Simulation summary

C40 molybdenum disilicide was studied in BLYP, where its bulk modulus equals 167 GPa. In the lab, MoSi2 (tetragonal, I4/mmm) shows a bulk modulus of 191.8 GPa (sample density 5.991 g/cm3, about 96% dense).